Computed values

[r²SCAN on HSE06 geometries] monoclinic hafnium oxide, nearest-neighbor Sc_Hf–Cu_i pair, charge +1, spin 1/2, about C1 symmetry, nucleus: O with 1 Cu at 1.91 Å and 3 Hf at 2.13 to 2.20 Å, 1.91 Å from the atom with the most spin: ¹⁷O NQCC = -3.26 MHz, net unpaired spin inside the atomic Voronoi polyhedron = 0.099 electrons
[LAK on r²SCAN geometries] amorphous InGaO_x (In/Ga = 2/1), In atom (neighbours O at 2.06, 2.11, 2.17 and 2.24 Å; H at 1.88 Å; nearest metal Ga at 3.22 Å; 1.88 Å from the defect) at an O vacancy holding two H (charge 0; as two H on metals; the missing O was bonded to 4 In; nearest metals In at 2.2 Å, In at 2.2 Å, In at 2.3 Å, In at 2.4 Å and Ga at 3.7 Å) (remark: such values missed their lab check, which had only other elements; a learned potential made the glass): ¹¹⁵In NMR quadrupolar coupling parameter C_Q = 142 MHz, η (EFG) = 0.55